Calculated properties

formula, symmetry, functional, remark, B/G ratio, compressional wave velocity [km s⁻¹], speed of sound (transverse waves) [km s⁻¹], average acoustic velocity [km s⁻¹], θ_Debye [K], "κ_ph,min [W/(m K)]"
monoclinic AlLa3Rh, "C2/m, monoclinic", DFT-r2SCAN, "metallic, and in good metals electrons carry most of the heat", 2.72, 3.18, 1.58, 1.77, 172, 0.37
tetragonal CaMg6NiO8, "P4/mmm, tetragonal", r2SCAN+U, -, 1.35, 9.04, 5.51, 6.09, 844, 2.4